Simulation summary

1. Hf$_6$SnBi$_2$ (space group P$\bar{6}$2c): r2SCAN (remark: doubtful: a label or description may not fit the structure that was computed) E$_{rel}$ (reference: P$\bar{6}$2m ordering, 50% unlike pairs) 34.94 meV per atom